Simulation summary

AgRbS3 in C2/c / r2SCAN+rVV10 / volume: 26 Å³ per atom
AuF in Pnma / r2SCAN+rVV10 / elastic constant (C11): 74.9 GPa / elastic constant (C12): 63.1 GPa / elastic constant (C13): 36.7 GPa / elastic constant (C22): 182 GPa / elastic constant (C23): 60.5 GPa / elastic constant (C33): 36.6 GPa
Sn2Ag7Mg2 in C2/m / DFT (r2SCAN) / plasma frequency: 5.53 eV / rms Fermi velocity: 9.07 ×10⁵ m/s / resistivity times mean free path: 15.8 ×10⁻¹⁶ Ω m² / lowest plasma frequency: 4.57 eV / highest plasma frequency: 6.13 eV / resistivity times mean free path along best axis: 13.6 ×10⁻¹⁶ Ω m²
Rb2HgBr3Cl in Immm / r2SCAN+rVV10 / hole mass (along b): 0.29 m_e / hole mass (along a): 0.56 m_e
Ba5TlI5 in C2/m / r2SCAN+rVV10 / states at the Fermi level per eV per atom of its element (Tl 6s): 0.002 / states at the Fermi level per eV per atom of its element (Tl 6p): 0.76 / states at the Fermi level per eV per atom of its element (Ba 5d): 0.25 / states at the Fermi level per eV per atom of its element (I 5p): 0.013
Al2Ni4TaSc in P4/mmm / DFT (r2SCAN) / formation energy: -0.6 eV per atom
ZrFeSr2O6 in P4/mmm / r2SCAN+U / field gradient Vzz (Sr): 0.05 ×10²¹ V/m² / field gradient's asymmetry (Sr): 0.00 / quadrupole coupling size (Sr): 0.383 MHz / highest NQR line (Sr): 0.064 MHz / field gradient Vzz (Fe): -7.80 ×10²¹ V/m² / field gradient's asymmetry (Fe): 0.00
lithium metaperiodate (LiIO4) in P2_1/c / r2SCAN shifted to the HSE06 gap / onset of direct absorption at 1 per μm: 4.44 eV / computed onset above band gap: 0.23 eV / onset of direct absorption at 10 per μm: 4.87 eV / direct absorption at 589 nm: 0.00 per μm / efficiency of an ideal solar cell 0.5 μm thick by direct absorption: 0.0 %
Zn8AuAg4 in Pmm2 / DFT (r2SCAN) / mean Bader charge (Ag): -0.23 e / mean Bader charge (Au): -0.61 e / mean Bader charge (Zn): 0.19 e
Pt6Mg5Ge in Cmmm / DFT (r2SCAN) / permittivity at 633 nm (ε1): -6.1 / permittivity at 633 nm (ε2): 15
Rb5CsO2 in Amm2 / r2SCAN+rVV10 / volume: 53 Å³ per atom
MnMgBr6 in P-31m / r2SCAN+U+rVV10 / site moments (Mn): 3.56 μB / site moments (Br): -0.09 μB
ZnLaAs2 in P4/nmm / DFT (r2SCAN) / field gradient Vzz (La): -1.05 ×10²¹ V/m² / field gradient's asymmetry (La): 0.00 / quadrupole coupling size (La): 5.24 MHz / highest NQR line (La): 1.12 MHz / field gradient Vzz (Zn): -1.21 ×10²¹ V/m² / field gradient's asymmetry (Zn): 0.00
Cs2Ag2PbBr6 in C2/m / r2SCAN+rVV10 / distance to the next valence band: 0.39 eV
ScLaTe3 in Pnma / r2SCAN+rVV10 / electrons per atom (filled shells, La 5d): 1.9 / electrons per atom (filled shells, La 4f): 0.2 / band centre from the valence band top (filled shells, La 4f): -1.65 eV / electrons per atom (filled shells, Sc 3d): 1.7 / band centre from the valence band top (filled shells, Sc 3d): -2.48 eV / electrons per atom (filled shells, Te 5s): 1.7
AlAu3Zr2 in Fmmm / DFT (r2SCAN) / mean Bader charge (Zr): 1.45 e / mean Bader charge (Au): -1.42 e / mean Bader charge (Al): 1.37 e
Co2FeTi in P4/mmm / DFT (r2SCAN) / interband ε2 (3 eV): 24 / interband ε2 (5 eV): 6.8
ScNbAs in Pnma / DFT (r2SCAN) / nearest neighbours (Nb–As): 2.64 Å / nearest neighbours (Sc–As): 2.79 Å
TiCoRhIr in Pmmm / DFT (r2SCAN) / states at the Fermi level per eV per atom of its element (Ti 3d): 0.41 / states at the Fermi level per eV per atom of its element (Co 3d): 0.73 / states at the Fermi level per eV per atom of its element (Rh 4d): 0.47 / states at the Fermi level per eV per atom of its element (Ir 5d): 0.61
orthorhombic Er5Si4 / DFT (r2SCAN) / states at the Fermi level: 0.68 per eV per atom
GaCu3Y3 in C2/m / DFT (r2SCAN) / plasma frequency: 2.81 eV / rms Fermi velocity: 2.88 ×10⁵ m/s / resistivity times mean free path: 19.0 ×10⁻¹⁶ Ω m² / lowest plasma frequency: 2.08 eV / highest plasma frequency: 3.78 eV / resistivity times mean free path along best axis: 10.8 ×10⁻¹⁶ Ω m²
C19H16ClNO2 in P-1 / r2SCAN+rVV10 / electron density of states mass: 10 m_e / effective density of conduction states at 300 K: 8.2e+20 per cm³ / distance to the next conduction band: 0.11 eV / hole mass: 9.5 m_e / hole density of states mass: 10 m_e / effective density of valence states at 300 K: 7.9e+20 per cm³
Fe2Sc7Te2 in Imm2 / DFT (r2SCAN) / states at Fermi level with spin-orbit coupling: 0.41 per eV per atom
CuK5O2S in P4/mmm / r2SCAN + SOC / valence spin splitting: 0.00 meV / valence spin splitting coefficient α: 0.00 eV Å / conduction spin splitting: 0.00 meV / conduction spin splitting coefficient α: 0.00 eV Å